Computed values

Formula & Space group & Method & Magnetization M [μB per atom] \\
\hline
Mn2Fe4Co3Sn & R3m & GGA-PBE & 1.91 \\
Ca3In2Si3O12 & Ia-3d & r2SCAN meta-GGA & 0.00 \\
Y$_2$PtTe$_2$ & #166 & r²SCAN+rVV10 & 0.00 \\
Li$_4$GeS$_4$ & #82 & r2SCAN meta-GGA & 0.00 \\